First-principles data

According to HSE12s, ZrNi2P2 (I4/mmm, No. 139) has a lowest optical phonon at the zone centre (negative if imaginary) of 152.6 cm⁻¹.
According to HSE12s+SOC, LaNi4Si (Cmmm, No. 65) has a density of states within about 0.2 eV of the Fermi level of 0.432 states/eV per atom.